Relaxed structures from a DFT study of the reaction O-SnBr3* + H2O → O-SnBr2(OH)* + HBr (co-reactant's ligand exchange; following O-H* + SnBr4 → O-SnBr3* + HBr; the grafted Sn is bonded to one O and one OH of the surface) on hydroxylated rutile SnO2(110), with 4.7 terminal OH and 4.7 bridging OH per nm²

They can include metastable forms and reference structures, such as a clean host or a free molecule. Learned potentials proposed many of the starting structures, and made any amorphous part.

A slab (Br3H25O109Sn49), relaxed in r2SCAN+rVV10 with the first 90 atoms held:
186
Lattice="11.7086 0 0 4.0184 10.9974 0 0 0 32.5" pbc="T T F"
H 0.828 0.143 6.003
H 3.453 1.976 6.006
H 6.062 3.806 6
H 8.692 5.643 6.003
H 11.317 7.475 6.007
H 13.927 9.304 6.001
O 2.922 1.295 6.444
O 5.537 3.125 6.444
O 8.164 4.962 6.444
O 10.786 6.794 6.445
O 13.402 8.622 6.445
O 4.319 10.459 6.444
H 6.565 1.755 6.693
H 9.187 3.588 6.692
H 11.807 5.422 6.694
H 2.718 7.256 6.695
H 5.341 9.089 6.694
H 7.963 10.921 6.693
O 7.095 1.01 7.107
O 9.716 2.843 7.107
O 12.337 4.676 7.109
O 3.249 6.51 7.108
O 5.871 8.343 7.108
O 8.492 10.176 7.108
O 9.669 0.12 8.24
O 12.29 1.953 8.241
O 3.202 3.786 8.242
O 5.824 5.618 8.24
O 8.445 7.452 8.241
O 11.066 9.284 8.242
Sn 2.659 1.777 8.392
Sn 5.279 3.61 8.392
Sn 7.901 5.443 8.391
Sn 10.522 7.275 8.392
Sn 13.143 9.109 8.392
Sn 4.056 10.942 8.392
Sn 8.5 1.793 8.464
Sn 11.122 3.626 8.466
Sn 2.034 5.459 8.466
Sn 4.655 7.292 8.465
Sn 7.277 9.125 8.466
Sn 9.898 10.958 8.466
O 4.719 1.633 8.638
O 7.339 3.466 8.635
O 9.961 5.299 8.638
O 12.582 7.132 8.638
O 3.494 8.965 8.635
O 6.116 10.798 8.637
O 7.262 0.776 9.745
O 9.883 2.609 9.745
O 12.504 4.442 9.746
O 3.417 6.274 9.746
O 6.038 8.107 9.745
O 8.659 9.94 9.746
O 11.658 0.071 10.449
O 5.192 3.738 10.449
O 7.813 5.57 10.449
O 2.571 1.904 10.45
O 10.434 7.403 10.45
O 13.056 9.236 10.45
Sn 1.314 0.911 11.747
O 5.114 1.058 11.712
Sn 3.936 2.744 11.747
O 7.735 2.891 11.712
Sn 6.556 4.577 11.747
O 10.356 4.724 11.713
Sn 9.178 6.41 11.747
O 12.977 6.557 11.713
Sn 11.799 8.243 11.747
O 3.89 8.39 11.713
Sn 14.42 10.076 11.748
O 6.511 10.223 11.714
Sn 7.173 0.904 11.802
Sn 9.794 2.737 11.802
Sn 12.415 4.57 11.802
Sn 3.328 6.403 11.802
Sn 5.949 8.236 11.802
Sn 8.57 10.069 11.802
O 9.226 0.759 11.857
O 11.847 2.592 11.857
O 2.76 4.425 11.858
O 5.381 6.258 11.858
O 8.002 8.091 11.858
O 10.623 9.924 11.857
O 2.657 1.782 13.054
O 5.278 3.615 13.054
O 7.899 5.448 13.054
O 10.52 7.28 13.054
O 13.141 9.114 13.054
O 4.054 10.947 13.054
O 7.124 0.969 13.848
O 9.748 2.805 13.847
O 12.368 4.639 13.85
O 3.279 6.473 13.848
O 5.9 8.303 13.847
O 8.526 10.137 13.847
O 3.175 3.83 15.043
Sn 11.697 0.019 15.097
O 9.642 0.159 15.056
Sn 2.61 1.852 15.1
O 12.264 2.001 15.053
Sn 5.228 3.682 15.1
Sn 7.851 5.516 15.095
O 5.795 5.662 15.05
Sn 10.474 7.349 15.101
O 8.421 7.496 15.057
Sn 13.093 9.18 15.106
O 11.042 9.326 15.054
Sn 5.845 0.011 15.162
O 4.667 1.696 15.181
Sn 8.465 1.843 15.151
O 7.287 3.529 15.185
Sn 11.089 3.682 15.157
O 9.911 5.365 15.178
Sn 13.711 5.51 15.152
O 12.533 7.196 15.194
Sn 4.618 7.341 15.156
O 3.441 9.028 15.189
Sn 7.243 9.179 15.15
O 6.064 10.864 15.18
O 9.829 2.688 16.442
O 5.976 8.196 16.442
O 7.213 0.849 16.454
O 12.447 4.549 16.464
O 3.347 6.358 16.461
O 8.603 10.013 16.453
O 7.782 5.625 17.144
O 11.62 0.127 17.15
O 2.526 1.98 17.153
O 5.136 3.798 17.152
O 10.418 7.448 17.165
O 13.013 9.278 17.177
O 5.065 1.114 18.258
O 7.692 2.944 18.269
O 10.307 4.787 18.252
O 3.815 8.433 18.301
O 6.458 10.28 18.256
Sn 1.288 0.959 18.429
Sn 3.905 2.783 18.448
Sn 6.534 4.609 18.418
Sn 9.143 6.456 18.427
Sn 14.393 10.129 18.431
Sn 7.125 0.963 18.516
Sn 9.746 2.807 18.494
Sn 12.364 4.633 18.524
Sn 3.319 6.451 18.526
O 12.968 6.624 18.454
Sn 5.9 8.302 18.491
Sn 11.764 8.286 18.461
Sn 8.513 10.14 18.52
O 9.21 0.809 18.633
O 11.821 2.624 18.623
O 5.393 6.292 18.56
O 7.978 8.128 18.646
O 10.584 9.952 18.64
O 2.727 4.46 18.666
O 2.68 1.737 19.788
O 5.313 3.579 19.777
O 7.922 5.419 19.78
O 10.533 7.243 19.809
O 13.091 9.208 19.783
O 4.085 10.914 19.788
H 3.208 1.001 20.224
H 5.836 2.849 20.22
H 8.44 4.692 20.227
H 11.032 6.501 20.246
H 4.623 10.175 20.193
O 9.536 3.309 20.448
O 5.593 8.735 20.415
O 6.867 1.442 20.457
O 11.944 4.948 20.494
O 8.278 10.653 20.459
O 3.474 6.676 20.556
H 13.406 8.838 20.634
H 11.239 4.32 20.741
H 6.311 0.777 20.89
H 9.081 2.617 20.948
H 7.803 9.989 20.982
H 3.127 5.866 21.06
H 13.29 4.672 21.508
O 2.52 4.623 21.805
Sn 4.821 7.733 21.914
Br 5.651 5.528 22.698
H 2.532 4.692 22.763
Br 14.34 8.669 22.791
Br 6.26 9.139 23.47

A slab (Br3H25O109Sn49), relaxed in r2SCAN+rVV10 with the first 90 atoms held:
186
Lattice="11.7086 0 0 4.0184 10.9974 0 0 0 32.5" pbc="T T F"
H 0.828 0.143 6.003
H 3.453 1.976 6.006
H 6.062 3.806 6
H 8.692 5.643 6.003
H 11.317 7.475 6.007
H 13.927 9.304 6.001
O 2.922 1.295 6.444
O 5.537 3.125 6.444
O 8.164 4.962 6.444
O 10.786 6.794 6.445
O 13.402 8.622 6.445
O 4.319 10.459 6.444
H 6.565 1.755 6.693
H 9.187 3.588 6.692
H 11.807 5.422 6.694
H 2.718 7.256 6.695
H 5.341 9.089 6.694
H 7.963 10.921 6.693
O 7.095 1.01 7.107
O 9.716 2.843 7.107
O 12.337 4.676 7.109
O 3.249 6.51 7.108
O 5.871 8.343 7.108
O 8.492 10.176 7.108
O 9.669 0.12 8.24
O 12.29 1.953 8.241
O 3.202 3.786 8.242
O 5.824 5.618 8.24
O 8.445 7.452 8.241
O 11.066 9.284 8.242
Sn 2.659 1.777 8.392
Sn 5.279 3.61 8.392
Sn 7.901 5.443 8.391
Sn 10.522 7.275 8.392
Sn 13.143 9.109 8.392
Sn 4.056 10.942 8.392
Sn 8.5 1.793 8.464
Sn 11.122 3.626 8.466
Sn 2.034 5.459 8.466
Sn 4.655 7.292 8.465
Sn 7.277 9.125 8.466
Sn 9.898 10.958 8.466
O 4.719 1.633 8.638
O 7.339 3.466 8.635
O 9.961 5.299 8.638
O 12.582 7.132 8.638
O 3.494 8.965 8.635
O 6.116 10.798 8.637
O 7.262 0.776 9.745
O 9.883 2.609 9.745
O 12.504 4.442 9.746
O 3.417 6.274 9.746
O 6.038 8.107 9.745
O 8.659 9.94 9.746
O 11.658 0.071 10.449
O 5.192 3.738 10.449
O 7.813 5.57 10.449
O 2.571 1.904 10.45
O 10.434 7.403 10.45
O 13.056 9.236 10.45
Sn 1.314 0.911 11.747
O 5.114 1.058 11.712
Sn 3.936 2.744 11.747
O 7.735 2.891 11.712
Sn 6.556 4.577 11.747
O 10.356 4.724 11.713
Sn 9.178 6.41 11.747
O 12.977 6.557 11.713
Sn 11.799 8.243 11.747
O 3.89 8.39 11.713
Sn 14.42 10.076 11.748
O 6.511 10.223 11.714
Sn 7.173 0.904 11.802
Sn 9.794 2.737 11.802
Sn 12.415 4.57 11.802
Sn 3.328 6.403 11.802
Sn 5.949 8.236 11.802
Sn 8.57 10.069 11.802
O 9.226 0.759 11.857
O 11.847 2.592 11.857
O 2.76 4.425 11.858
O 5.381 6.258 11.858
O 8.002 8.091 11.858
O 10.623 9.924 11.857
O 2.657 1.782 13.054
O 5.278 3.615 13.054
O 7.899 5.448 13.054
O 10.52 7.28 13.054
O 13.141 9.114 13.054
O 4.054 10.947 13.054
O 7.123 0.976 13.847
O 9.743 2.809 13.847
O 12.364 4.642 13.846
O 3.28 6.475 13.848
O 5.902 8.306 13.851
O 8.52 10.137 13.85
O 9.643 0.164 15.047
O 12.262 1.998 15.042
O 3.172 3.83 15.041
O 5.799 5.665 15.049
O 8.417 7.496 15.045
Sn 11.696 0.02 15.101
Sn 2.606 1.85 15.1
Sn 5.227 3.685 15.091
Sn 7.853 5.519 15.097
Sn 13.708 5.511 15.15
Sn 10.469 7.35 15.104
Sn 13.093 9.185 15.102
O 11.04 9.327 15.051
Sn 5.843 0.011 15.156
O 4.665 1.698 15.183
Sn 8.467 1.847 15.156
O 7.287 3.534 15.192
Sn 11.086 3.678 15.153
O 9.909 5.364 15.186
O 12.53 7.198 15.196
Sn 4.625 7.348 15.157
O 3.443 9.03 15.19
Sn 7.24 9.176 15.164
O 6.064 10.862 15.185
O 7.217 0.844 16.445
O 3.365 6.352 16.446
O 9.834 2.688 16.454
O 12.441 4.531 16.45
O 5.979 8.19 16.47
O 8.61 10.004 16.456
O 5.13 3.817 17.138
O 11.617 0.136 17.156
O 2.512 1.97 17.153
O 7.774 5.655 17.156
O 10.376 7.466 17.166
O 13.016 9.302 17.164
O 5.066 1.125 18.213
O 7.686 2.951 18.231
O 10.3 4.794 18.295
O 12.937 6.625 18.292
O 3.827 8.438 18.299
O 6.472 10.292 18.273
Sn 1.281 0.963 18.447
Sn 3.904 2.785 18.425
Sn 6.526 4.614 18.391
Sn 11.765 8.289 18.431
Sn 14.391 10.131 18.44
Sn 7.121 0.976 18.501
Sn 9.74 2.81 18.516
Sn 12.364 4.64 18.507
Sn 3.287 6.455 18.494
Sn 9.136 6.464 18.463
Sn 5.889 8.322 18.542
Sn 8.526 10.146 18.516
O 2.729 4.45 18.604
O 10.608 9.962 18.633
O 9.196 0.802 18.656
O 11.815 2.638 18.66
O 5.369 6.3 18.665
O 7.968 8.137 18.706
O 2.684 1.765 19.792
O 5.315 3.588 19.773
O 7.885 5.399 19.807
O 10.553 7.249 19.805
O 13.157 9.096 19.806
O 4.069 10.929 19.787
H 5.85 2.835 20.184
H 8.424 4.649 20.216
H 11.079 6.514 20.232
H 4.608 10.184 20.211
H 3.202 1.049 20.257
H 13.655 8.41 20.3
O 6.834 1.482 20.434
O 5.528 8.846 20.446
O 8.424 10.743 20.434
O 9.438 3.304 20.452
O 12.174 5.135 20.46
O 3.082 6.677 20.5
H 6.24 0.827 20.838
H 2.376 6.08 20.804
H 8.929 2.617 20.906
H 11.733 4.437 20.962
H 8.142 10.086 21.083
H 6.039 5.914 21.159
H 4.485 6.313 21.246
O 5.362 6.284 21.746
Sn 5.796 8.384 22.331
Br 8.115 7.573 22.733
Br 6.186 10.807 22.984
Br 3.806 8.054 23.766

A slab (Br3H25O109Sn49), relaxed in r2SCAN+rVV10 with the first 90 atoms held:
186
Lattice="11.7086 0 0 4.0184 10.9974 0 0 0 32.5" pbc="T T F"
H 0.828 0.143 6.003
H 3.453 1.976 6.006
H 6.062 3.806 6
H 8.692 5.643 6.003
H 11.317 7.475 6.007
H 13.927 9.304 6.001
O 2.922 1.295 6.444
O 5.537 3.125 6.444
O 8.164 4.962 6.444
O 10.786 6.794 6.445
O 13.402 8.622 6.445
O 4.319 10.459 6.444
H 6.565 1.755 6.693
H 9.187 3.588 6.692
H 11.807 5.422 6.694
H 2.718 7.256 6.695
H 5.341 9.089 6.694
H 7.963 10.921 6.693
O 7.095 1.01 7.107
O 9.716 2.843 7.107
O 12.337 4.676 7.109
O 3.249 6.51 7.108
O 5.871 8.343 7.108
O 8.492 10.176 7.108
O 9.669 0.12 8.24
O 12.29 1.953 8.241
O 3.202 3.786 8.242
O 5.824 5.618 8.24
O 8.445 7.452 8.241
O 11.066 9.284 8.242
Sn 2.659 1.777 8.392
Sn 5.279 3.61 8.392
Sn 7.901 5.443 8.391
Sn 10.522 7.275 8.392
Sn 13.143 9.109 8.392
Sn 4.056 10.942 8.392
Sn 8.5 1.793 8.464
Sn 11.122 3.626 8.466
Sn 2.034 5.459 8.466
Sn 4.655 7.292 8.465
Sn 7.277 9.125 8.466
Sn 9.898 10.958 8.466
O 4.719 1.633 8.638
O 7.339 3.466 8.635
O 9.961 5.299 8.638
O 12.582 7.132 8.638
O 3.494 8.965 8.635
O 6.116 10.798 8.637
O 7.262 0.776 9.745
O 9.883 2.609 9.745
O 12.504 4.442 9.746
O 3.417 6.274 9.746
O 6.038 8.107 9.745
O 8.659 9.94 9.746
O 11.658 0.071 10.449
O 5.192 3.738 10.449
O 7.813 5.57 10.449
O 2.571 1.904 10.45
O 10.434 7.403 10.45
O 13.056 9.236 10.45
Sn 1.314 0.911 11.747
O 5.114 1.058 11.712
Sn 3.936 2.744 11.747
O 7.735 2.891 11.712
Sn 6.556 4.577 11.747
O 10.356 4.724 11.713
Sn 9.178 6.41 11.747
O 12.977 6.557 11.713
Sn 11.799 8.243 11.747
O 3.89 8.39 11.713
Sn 14.42 10.076 11.748
O 6.511 10.223 11.714
Sn 7.173 0.904 11.802
Sn 9.794 2.737 11.802
Sn 12.415 4.57 11.802
Sn 3.328 6.403 11.802
Sn 5.949 8.236 11.802
Sn 8.57 10.069 11.802
O 9.226 0.759 11.857
O 11.847 2.592 11.857
O 2.76 4.425 11.858
O 5.381 6.258 11.858
O 8.002 8.091 11.858
O 10.623 9.924 11.857
O 2.657 1.782 13.054
O 5.278 3.615 13.054
O 7.899 5.448 13.054
O 10.52 7.28 13.054
O 13.141 9.114 13.054
O 4.054 10.947 13.054
O 7.123 0.97 13.847
O 9.748 2.805 13.846
O 12.369 4.64 13.85
O 3.279 6.473 13.849
O 5.899 8.303 13.847
O 8.525 10.138 13.846
O 3.175 3.829 15.044
O 5.795 5.662 15.048
Sn 11.696 0.019 15.098
O 9.641 0.159 15.055
Sn 8.466 1.843 15.15
Sn 2.609 1.851 15.098
O 12.264 2.001 15.051
Sn 5.229 3.682 15.099
Sn 7.851 5.516 15.097
Sn 10.474 7.349 15.101
O 8.422 7.495 15.055
Sn 7.243 9.178 15.149
Sn 13.093 9.18 15.108
O 11.042 9.326 15.053
Sn 5.845 0.01 15.161
O 4.667 1.696 15.184
O 7.287 3.529 15.184
Sn 11.09 3.683 15.157
O 9.912 5.365 15.179
Sn 13.713 5.51 15.153
O 12.533 7.195 15.196
Sn 4.618 7.341 15.16
O 3.441 9.028 15.19
O 6.064 10.864 15.18
O 9.829 2.688 16.441
O 5.978 8.194 16.443
O 7.214 0.849 16.452
O 12.45 4.547 16.464
O 3.348 6.355 16.466
O 8.605 10.011 16.451
O 11.619 0.13 17.15
O 7.777 5.626 17.145
O 2.522 1.981 17.152
O 5.138 3.804 17.15
O 10.418 7.45 17.165
O 13.011 9.279 17.177
O 5.065 1.112 18.25
O 10.307 4.786 18.246
O 6.461 10.285 18.248
O 7.688 2.945 18.269
O 3.817 8.436 18.285
Sn 1.288 0.959 18.432
Sn 3.908 2.781 18.433
Sn 6.532 4.612 18.426
Sn 9.143 6.456 18.426
Sn 14.395 10.129 18.431
Sn 7.126 0.962 18.513
Sn 9.744 2.808 18.493
Sn 12.364 4.631 18.523
Sn 3.316 6.457 18.536
O 12.965 6.621 18.451
Sn 5.898 8.306 18.492
Sn 11.764 8.286 18.464
Sn 8.513 10.138 18.517
O 9.209 0.81 18.632
O 11.821 2.623 18.622
O 5.39 6.292 18.575
O 7.978 8.129 18.645
O 10.584 9.953 18.643
O 2.729 4.458 18.683
O 2.689 1.742 19.795
O 5.307 3.566 19.779
O 7.925 5.418 19.78
O 10.531 7.243 19.809
O 13.094 9.209 19.781
O 4.087 10.915 19.787
H 3.221 0.991 20.211
H 5.839 2.828 20.207
H 8.442 4.692 20.229
H 4.625 10.172 20.191
H 11.027 6.503 20.25
O 9.536 3.311 20.446
O 5.595 8.752 20.409
O 6.859 1.446 20.453
O 11.94 4.937 20.488
O 8.27 10.664 20.454
O 3.449 6.733 20.555
H 13.415 8.855 20.638
H 11.232 4.313 20.74
H 6.313 0.775 20.89
H 9.088 2.62 20.952
H 7.799 10.002 20.984
H 3.025 5.993 21.114
H 13.221 4.806 21.576
Sn 4.833 7.745 21.916
H 2.838 4.153 22.117
O 2.354 4.982 22.061
Br 5.661 5.509 22.618
Br 14.407 8.796 22.774
Br 6.355 9.08 23.457

A slab (Br3H23O108Sn49), relaxed in r2SCAN+rVV10 with the first 90 atoms held:
183
Lattice="11.7086 0 0 4.0184 10.9974 0 0 0 32.5" pbc="T T F"
H 0.828 0.143 6.003
H 3.453 1.976 6.006
H 6.062 3.806 6
H 8.692 5.643 6.003
H 11.317 7.475 6.007
H 13.927 9.304 6.001
O 2.922 1.295 6.444
O 5.537 3.125 6.444
O 8.164 4.962 6.444
O 10.786 6.794 6.445
O 13.402 8.622 6.445
O 4.319 10.459 6.444
H 6.565 1.755 6.693
H 9.187 3.588 6.692
H 11.807 5.422 6.694
H 2.718 7.256 6.695
H 5.341 9.089 6.694
H 7.963 10.921 6.693
O 7.095 1.01 7.107
O 9.716 2.843 7.107
O 12.337 4.676 7.109
O 3.249 6.51 7.108
O 5.871 8.343 7.108
O 8.492 10.176 7.108
O 9.669 0.12 8.24
O 12.29 1.953 8.241
O 3.202 3.786 8.242
O 5.824 5.618 8.24
O 8.445 7.452 8.241
O 11.066 9.284 8.242
Sn 2.659 1.777 8.392
Sn 5.279 3.61 8.392
Sn 7.901 5.443 8.391
Sn 10.522 7.275 8.392
Sn 13.143 9.109 8.392
Sn 4.056 10.942 8.392
Sn 8.5 1.793 8.464
Sn 11.122 3.626 8.466
Sn 2.034 5.459 8.466
Sn 4.655 7.292 8.465
Sn 7.277 9.125 8.466
Sn 9.898 10.958 8.466
O 4.719 1.633 8.638
O 7.339 3.466 8.635
O 9.961 5.299 8.638
O 12.582 7.132 8.638
O 3.494 8.965 8.635
O 6.116 10.798 8.637
O 7.262 0.776 9.745
O 9.883 2.609 9.745
O 12.504 4.442 9.746
O 3.417 6.274 9.746
O 6.038 8.107 9.745
O 8.659 9.94 9.746
O 11.658 0.071 10.449
O 5.192 3.738 10.449
O 7.813 5.57 10.449
O 2.571 1.904 10.45
O 10.434 7.403 10.45
O 13.056 9.236 10.45
Sn 1.314 0.911 11.747
O 5.114 1.058 11.712
Sn 3.936 2.744 11.747
O 7.735 2.891 11.712
Sn 6.556 4.577 11.747
O 10.356 4.724 11.713
Sn 9.178 6.41 11.747
O 12.977 6.557 11.713
Sn 11.799 8.243 11.747
O 3.89 8.39 11.713
Sn 14.42 10.076 11.748
O 6.511 10.223 11.714
Sn 7.173 0.904 11.802
Sn 9.794 2.737 11.802
Sn 12.415 4.57 11.802
Sn 3.328 6.403 11.802
Sn 5.949 8.236 11.802
Sn 8.57 10.069 11.802
O 9.226 0.759 11.857
O 11.847 2.592 11.857
O 2.76 4.425 11.858
O 5.381 6.258 11.858
O 8.002 8.091 11.858
O 10.623 9.924 11.857
O 2.657 1.782 13.054
O 5.278 3.615 13.054
O 7.899 5.448 13.054
O 10.52 7.28 13.054
O 13.141 9.114 13.054
O 4.054 10.947 13.054
O 7.125 0.972 13.849
O 9.748 2.806 13.849
O 12.364 4.639 13.849
O 3.277 6.474 13.844
O 5.901 8.308 13.846
O 8.523 10.138 13.848
O 12.264 2 15.049
O 3.174 3.829 15.042
O 5.798 5.664 15.044
O 8.419 7.496 15.049
Sn 11.696 0.02 15.099
O 9.643 0.162 15.055
Sn 2.609 1.85 15.099
Sn 5.229 3.684 15.098
Sn 7.851 5.517 15.1
Sn 13.707 5.508 15.147
Sn 4.622 7.345 15.146
Sn 10.472 7.349 15.102
Sn 13.092 9.182 15.103
O 11.039 9.326 15.053
Sn 5.843 0.011 15.161
O 4.666 1.697 15.185
Sn 8.467 1.846 15.156
O 7.288 3.531 15.186
Sn 11.088 3.68 15.162
O 9.91 5.364 15.184
O 12.531 7.196 15.194
O 3.442 9.03 15.189
Sn 7.243 9.178 15.155
O 6.064 10.863 15.184
O 3.36 6.35 16.439
O 5.978 8.189 16.449
O 7.212 0.848 16.451
O 9.832 2.691 16.453
O 12.45 4.539 16.463
O 8.599 10.014 16.457
O 5.141 3.807 17.147
O 11.621 0.139 17.154
O 2.521 1.972 17.154
O 7.776 5.636 17.154
O 10.397 7.455 17.163
O 13.006 9.293 17.167
O 5.064 1.111 18.254
O 7.687 2.945 18.255
O 10.316 4.789 18.279
O 3.815 8.438 18.272
O 6.452 10.275 18.283
Sn 1.285 0.962 18.442
Sn 3.909 2.783 18.43
Sn 6.533 4.611 18.426
Sn 9.144 6.455 18.446
O 12.964 6.635 18.36
Sn 11.76 8.288 18.446
Sn 14.39 10.132 18.425
Sn 7.126 0.965 18.509
Sn 9.745 2.813 18.514
Sn 12.373 4.641 18.527
Sn 3.302 6.459 18.485
Sn 5.892 8.298 18.504
Sn 8.512 10.138 18.523
O 9.208 0.81 18.629
O 2.742 4.464 18.647
O 5.37 6.288 18.61
O 10.583 9.956 18.638
O 11.825 2.633 18.659
O 7.971 8.127 18.669
O 2.69 1.745 19.792
O 5.313 3.563 19.772
O 7.924 5.408 19.792
O 10.553 7.24 19.805
O 13.088 9.208 19.773
O 4.077 10.911 19.791
H 3.219 1.006 20.222
H 5.84 2.828 20.206
H 8.448 4.667 20.223
H 11.082 6.5 20.228
H 4.598 10.166 20.206
O 5.539 8.689 20.433
O 6.871 1.447 20.452
O 9.479 3.294 20.457
O 12.138 5.122 20.474
O 3.298 6.763 20.522
O 8.287 10.659 20.463
H 13.424 8.816 20.603
H 6.328 0.777 20.893
H 8.963 2.612 20.911
H 11.639 4.438 20.942
H 2.714 6.133 20.974
H 7.84 9.986 20.998
Sn 4.789 7.692 21.946
Br 5.257 5.367 22.654
Br 14.406 8.803 22.809
Br 6.419 8.853 23.491

A slab (Br2H24O109Sn49), relaxed in r2SCAN+rVV10 with the first 90 atoms held:
184
Lattice="11.7086 0 0 4.0184 10.9974 0 0 0 32.5" pbc="T T F"
H 0.828 0.143 6.003
H 3.453 1.976 6.006
H 6.062 3.806 6
H 8.692 5.643 6.003
H 11.317 7.475 6.007
H 13.927 9.304 6.001
O 2.922 1.295 6.444
O 5.537 3.125 6.444
O 8.164 4.962 6.444
O 10.786 6.794 6.445
O 13.402 8.622 6.445
O 4.319 10.459 6.444
H 6.565 1.755 6.693
H 9.187 3.588 6.692
H 11.807 5.422 6.694
H 2.718 7.256 6.695
H 5.341 9.089 6.694
H 7.963 10.921 6.693
O 7.095 1.01 7.107
O 9.716 2.843 7.107
O 12.337 4.676 7.109
O 3.249 6.51 7.108
O 5.871 8.343 7.108
O 8.492 10.176 7.108
O 9.669 0.12 8.24
O 12.29 1.953 8.241
O 3.202 3.786 8.242
O 5.824 5.618 8.24
O 8.445 7.452 8.241
O 11.066 9.284 8.242
Sn 2.659 1.777 8.392
Sn 5.279 3.61 8.392
Sn 7.901 5.443 8.391
Sn 10.522 7.275 8.392
Sn 13.143 9.109 8.392
Sn 4.056 10.942 8.392
Sn 8.5 1.793 8.464
Sn 11.122 3.626 8.466
Sn 2.034 5.459 8.466
Sn 4.655 7.292 8.465
Sn 7.277 9.125 8.466
Sn 9.898 10.958 8.466
O 4.719 1.633 8.638
O 7.339 3.466 8.635
O 9.961 5.299 8.638
O 12.582 7.132 8.638
O 3.494 8.965 8.635
O 6.116 10.798 8.637
O 7.262 0.776 9.745
O 9.883 2.609 9.745
O 12.504 4.442 9.746
O 3.417 6.274 9.746
O 6.038 8.107 9.745
O 8.659 9.94 9.746
O 11.658 0.071 10.449
O 5.192 3.738 10.449
O 7.813 5.57 10.449
O 2.571 1.904 10.45
O 10.434 7.403 10.45
O 13.056 9.236 10.45
Sn 1.314 0.911 11.747
O 5.114 1.058 11.712
Sn 3.936 2.744 11.747
O 7.735 2.891 11.712
Sn 6.556 4.577 11.747
O 10.356 4.724 11.713
Sn 9.178 6.41 11.747
O 12.977 6.557 11.713
Sn 11.799 8.243 11.747
O 3.89 8.39 11.713
Sn 14.42 10.076 11.748
O 6.511 10.223 11.714
Sn 7.173 0.904 11.802
Sn 9.794 2.737 11.802
Sn 12.415 4.57 11.802
Sn 3.328 6.403 11.802
Sn 5.949 8.236 11.802
Sn 8.57 10.069 11.802
O 9.226 0.759 11.857
O 11.847 2.592 11.857
O 2.76 4.425 11.858
O 5.381 6.258 11.858
O 8.002 8.091 11.858
O 10.623 9.924 11.857
O 2.657 1.782 13.054
O 5.278 3.615 13.054
O 7.899 5.448 13.054
O 10.52 7.28 13.054
O 13.141 9.114 13.054
O 4.054 10.947 13.054
O 12.361 4.635 13.845
O 3.277 6.473 13.84
O 5.908 8.309 13.844
O 7.128 0.97 13.854
O 9.745 2.798 13.851
O 8.53 10.138 13.852
O 3.174 3.828 15.045
O 5.796 5.662 15.049
Sn 11.699 0.02 15.098
O 9.645 0.162 15.063
Sn 2.611 1.849 15.104
O 12.267 2 15.055
Sn 5.231 3.679 15.099
Sn 7.851 5.517 15.099
Sn 13.703 5.504 15.136
Sn 4.626 7.347 15.134
Sn 10.472 7.345 15.101
O 8.419 7.497 15.053
Sn 13.092 9.181 15.099
O 11.039 9.323 15.058
Sn 5.85 0.012 15.17
O 4.666 1.695 15.186
Sn 8.463 1.843 15.174
O 7.289 3.532 15.186
Sn 11.084 3.677 15.158
O 9.908 5.362 15.179
O 12.533 7.193 15.187
O 3.444 9.028 15.182
Sn 7.249 9.182 15.156
O 6.066 10.862 15.181
O 3.365 6.345 16.42
O 5.979 8.19 16.445
O 7.201 0.855 16.471
O 9.831 2.701 16.457
O 12.445 4.538 16.458
O 8.59 10.035 16.466
O 11.643 0.126 17.153
O 2.535 1.964 17.167
O 5.147 3.784 17.15
O 7.771 5.639 17.155
O 10.396 7.439 17.159
O 13.013 9.282 17.155
O 5.08 1.131 18.343
O 7.681 2.94 18.262
O 10.311 4.787 18.295
O 12.956 6.634 18.339
O 3.818 8.437 18.258
O 6.457 10.279 18.302
Sn 1.286 0.962 18.449
Sn 6.535 4.604 18.419
Sn 3.294 6.459 18.446
Sn 11.756 8.29 18.432
Sn 14.391 10.128 18.412
Sn 3.908 2.791 18.453
Sn 9.743 2.806 18.52
Sn 12.364 4.643 18.521
Sn 9.139 6.454 18.451
Sn 5.895 8.308 18.497
Sn 8.523 10.14 18.534
O 9.236 0.803 18.569
Sn 7.14 0.961 18.557
O 2.728 4.471 18.639
O 5.361 6.297 18.634
O 10.582 9.939 18.602
O 11.828 2.634 18.664
O 7.97 8.126 18.663
O 2.684 1.748 19.812
O 5.27 3.652 19.762
O 7.917 5.399 19.796
O 10.548 7.248 19.802
O 13.129 9.147 19.788
O 4.073 10.901 19.794
H 3.211 1.009 20.239
H 8.442 4.648 20.215
H 11.069 6.516 20.237
H 4.57 10.161 20.232
H 13.595 8.512 20.362
O 5.525 8.625 20.443
O 7.211 1.174 20.519
O 9.445 3.258 20.462
H 5.033 4.239 20.547
O 12.166 5.133 20.474
O 3.188 6.816 20.495
O 8.282 10.618 20.478
H 6.464 0.731 20.94
H 8.879 2.576 20.859
H 2.598 6.169 20.921
H 11.69 4.444 20.96
H 7.87 9.904 20.984
O 5.008 5.276 21.757
Sn 4.961 7.285 21.758
H 5.717 5.006 22.356
Br 7.124 7.39 23.066
Br 3.329 8.331 23.3
